Simulation summary

PBEsol gives TiPt₆Ga (#123) a D(E) averaged from about 0.4 eV below to about 0.4 eV above E_F of 0.476 states/eV per atom.
HSE06 gives the (110) surface of Mg2Y2Cu (Ibam) (11.5 Å film) (remark: doubtful: it includes the strain energy of another functional's geometry) a surface formation energy of 0.97 J m-2.
HSE06 gives a neutral Zr_{Pd} center in ZrPdAg (#194) (36 atoms per supercell) a D(E) averaged from about 0.4 eV below to about 0.4 eV above E_F of 0.608 states/eV per atom.
HISS predicts that the (110) surface of In2GaSb3 (C2/m) (8.6 Å film) (remark: doubtful: it includes the strain energy of another functional's geometry) has a surface formation energy of 0.45 J m-2.